Calculated properties

hydroxylated monoclinic HfO2(-111), with 2.3 terminal OH and 2.3 bridging OH per nm², F atom (bonded to C, and to Hf of the surface) of intact adsorbed CF4, coverage 0.76 per nm² by r2SCAN ΔSCF on r2SCAN+rVV10 geometries (remark: not checked against measurements) → F 1s core-level shift (CLS) from the line of F bound to C in gas-phase CF4 -0.96 eV, initial-state F 1s chemical shift referenced to C-bonded F in the free CF4 molecule 0.72 eV, screening contribution to the F 1s binding energy shift with respect to F bound to C in gaseous CF4 -1.68 eV
clean Mo(110), F atom (in F4W; bonded to W) of the adsorbed product of the step WF5* → WF4* + F* (earlier: WF6 dissociates at its bond to F), surface coverage 0.89 nm⁻² by r2SCAN ΔSCF on r2SCAN+rVV10 geometries (remark: not checked against measurements; the product may have lower forms) → F 1s binding energy plus the adsorbate-free surface's work function minus the 1s binding energy of F bonded to W in gaseous WF6 -4.07 eV, initial-state F 1s chemical shift referenced to W-bonded F in the free WF6 molecule, after adding the surface's pre-adsorption work function -1.21 eV, F 1s core-level shift minus its initial-state part, both relative to F bonded to W in gas-phase WF6 and with the adsorbate-free surface work function added -2.86 eV
CH3–Si(111) with 100% coverage of the atop sites, F atom (in BF2; bonded to B; one of 2 alike) of reacted BF3 (split into CH3BF2 (with CH3 from the slab, with no bond to the surface) and F (on Si)), surface coverage 0.87 nm⁻² by HSE06 ΔSCF on r2SCAN+rVV10 geometries (remark: not checked against measurements; other products may be lower) → F 1s core-level shift (CLS) from the line of F bound to B in gas-phase BF3 -3.03 eV
α-alumina, complex of O-site F and Al-site Ga, charge +1, atom: F with 3 Al at 1.92 to 2.18 Å and 1 Ga at 2.27 Å, part of the defect by r2SCAN ΔSCF (remark: such values missed their lab check, which had only other elements) → F 1s core-level binding energy shift relative to substitutional F on the O site in charge state +1 -0.19 eV, F 1s initial-state CLS vs. F_O (q = +1) -0.16 eV, F 1s XPS shift due to final-state effects (referenced to fluorine substituting for oxygen in the +1 charge state) -0.03 eV
NH2/NH-terminated β-Si3N4(0001) with 6.0 NH2 nm⁻² and 6.0 NH nm⁻², F atom (in F5W; bonded to W; F-W 1.90 Å; one of 4 alike) of the adsorbed product of the step N-H* + WF6 → N-WF5* + HF, surface coverage 0.67 nm⁻² by HSE06 ΔSCF on r2SCAN+rVV10 geometries (remark: not checked against measurements; the product may have lower forms) → F 1s core-level shift (CLS) from the line of F bound to W in gas-phase WF6 -5.10 eV
amorphous SiO2 with 4.1 OH per nm², F atom (bonded to Si of the surface) of reacted WF6 (split into F5W (on O) and F (on Si)), coverage 0.69 per nm² by PBEsol ΔSCF on r2SCAN+rVV10 geometries (remark: not checked against measurements; one small patch, and a learned potential made the glass; the surface is metastable, as it has a lower form; other products may be lower) → F 1s core-level shift (CLS) from the line of F bound to W in gas-phase WF6 -0.94 eV
am-InGaZnO4 with a surface OH concentration of 6.9 per nm², F atom (bonded to Ga of the surface; accepting an H bond from O) of reacted NF3 (split into FNO (with O from the slab, with no bond to the surface), F (on Ga and Zn) and F (on Ga)), surface coverage 0.86 nm⁻² by r2SCAN ΔSCF on r2SCAN+rVV10 geometries (remark: not checked against measurements; one small patch, and a learned potential made the glass; the surface is metastable, as it has a lower form; other products may be lower) → F 1s core-level shift (CLS) from the line of F bound to N in gas-phase NF3 -5.62 eV, initial-state F 1s chemical shift referenced to N-bonded F in the free NF3 molecule -4.08 eV, screening contribution to the F 1s binding energy shift with respect to F bound to N in gaseous NF3 -1.54 eV
clean W(110), F atom (bonded to Si, and to W of the surface; F-Si 1.84 Å, F-surface W 2.12 Å; one of 2 alike) of intact adsorbed SiF4, surface coverage 0.88 nm⁻² by r2SCAN ΔSCF on r2SCAN+rVV10 geometries (remark: not checked against measurements; partly dissociated, with a bond stretched by over 18%; at best metastable, as a reacted form is lower) → F 1s binding energy plus the adsorbate-free surface's work function minus the 1s binding energy of F bonded to Si in gaseous SiF4 -4.89 eV, initial-state F 1s chemical shift referenced to Si-bonded F in the free SiF4 molecule, after adding the surface's pre-adsorption work function -0.73 eV, F 1s core-level shift minus its initial-state part, both relative to F bonded to Si in gas-phase SiF4 and with the adsorbate-free surface work function added -4.16 eV
fluorite calcium fluoride, complex of a Ca-site vacancy and a F-site vacancy, charge -1, atom: F with 3 Ca at 2.24 to 2.25 Å, 2.6 Å from the defect by r2SCAN ΔSCF (remark: such values missed their lab check, which had only other elements) → ΔEB(F 1s) relative to the perfect crystal -1.26 eV, F 1s initial-state CLS vs. defect-free bulk -1.30 eV, final-state relaxation contribution to the F 1s BE shift from the perfect-lattice value 0.04 eV
bare RuAl(110) surface, F atom (bonded to Al and Ru of the surface) of reacted MoF6 (split into F5Mo (on Al and Ru) and F (on Al and Ru)), surface coverage 1.00 nm⁻² by PBEsol ΔSCF on r2SCAN+rVV10 geometries (remark: not checked against measurements; other products may be lower) → F 1s binding energy plus the adsorbate-free surface's work function minus the 1s binding energy of F bonded to Mo in gaseous MoF6 -4.02 eV
(2×2)-O_hcp/Ru(0001) at θ_O = 0.25, F atom (in F3S; bonded to S; one of 3 alike) of reacted SF4 (split into F3S (on Ru) and F (on Ru)), surface coverage 0.99 nm⁻² by r2SCAN ΔSCF on r2SCAN+rVV10 geometries (remark: not checked against measurements; other products may be lower) → F 1s BE shift (adsorbate-free surface's work function added, ref. average of the inequivalent S-bonded F atoms in SF4 gas) -2.64 eV, initial-state part of the F 1s shift (relative to F bonded to S in gaseous SF4, the mean over its unlike such atoms, after adding the adsorbate-free surface's work function) 0.52 eV, final-state (screening) part of the F 1s shift (relative to F bonded to S in gaseous SF4, the mean over its unlike such atoms, after adding the adsorbate-free surface's work function) -3.16 eV
0.25 ML O(fcc)/Ir(111)-(2×2), F atom (in a molecule with no bond to the surface; bonded to Cl; F-Cl 1.69 Å) of intact adsorbed ClF3, surface coverage 0.98 nm⁻² by RPBE ΔSCF on r2SCAN+rVV10 geometries (remark: not checked against measurements; partly dissociated, with a bond stretched by over 18%; at best metastable, as a reacted form is lower; a charge-transfer final state, so the main line may lie higher) → chemical shift ΔEb of the F 1s photoelectron line against ClF3 vapour (F on Cl, 1.61 Å from its non-hydrogen neighbour) once the substrate's work function before adsorption is added -5.92 eV
hexagonal gallium nitride, complex of N-site F and interstitial F, charge +1, atom: F with 2 Ga at 1.92 to 1.93 Å and 1 F at 2.13 Å, part of the defect by r2SCAN ΔSCF (remark: such values missed their lab check, which had only other elements) → F 1s core-level binding energy shift relative to substitutional F on the N site in charge state +2 -1.44 eV, F 1s initial-state CLS vs. F_N (q = +2) -1.96 eV, F 1s XPS shift due to final-state effects (referenced to fluorine substituting for nitrogen in the +2 charge state) 0.52 eV
zincblende SiGe, complex of interstitial F and interstitial O, an ordered alloy, charge +1, atom: F with 1 Si at 1.67 Å and 1 Ge at 2.11 Å, part of the defect by r2SCAN ΔSCF (remark: such values missed their lab check, which had only other elements; one k-point can split like atoms by about 0.3 eV) → F 1s core-level binding energy shift relative to interstitial F in charge state -1 3.19 eV, F 1s initial-state CLS vs. F_i (q = -1) 2.70 eV, final-state screening term in ΔEB(F 1s) relative to F_i(q = -1) 0.49 eV
clean monoclinic ZrO2(-111) slab, F atom (in C5HF6O2; bonded to C; one of 6 alike) of reacted hexafluoroacetylacetone (enol) (split into C5HF6O2 (on Zr) and H (on O)), surface coverage 0.75 nm⁻² by r2SCAN ΔSCF on r2SCAN+rVV10 geometries (remark: not checked against measurements; other products may be lower) → F 1s XPS chemical shift from F in the 1.34 Å F–C bond of gas-phase hexafluoroacetylacetone (Hhfac) -1.37 eV, initial-state part of the F 1s shift (relative to F bonded to C in gaseous Hhfac, 1.34 Å from its heavy neighbour) -0.04 eV, final-state (screening) part of the F 1s shift (relative to F bonded to C in gaseous Hhfac, 1.34 Å from its heavy neighbour) -1.33 eV
rutile SnO2 (P42/mnm), F on O's site next to Ga on Sn's site, charge 0, atom: F with 2 Sn at 2.14 to 2.16 Å, 1 Ga at 2.29 Å and 1 O at 2.59 Å, part of the defect by r2SCAN ΔSCF (remark: such values missed their lab check, which had only other elements) → F 1s core-level binding energy shift relative to substitutional F on the O site in charge state +1 -0.82 eV, F 1s initial-state CLS vs. F_O (q = +1) -0.85 eV, F 1s XPS shift due to final-state effects (referenced to fluorine substituting for oxygen in the +1 charge state) 0.03 eV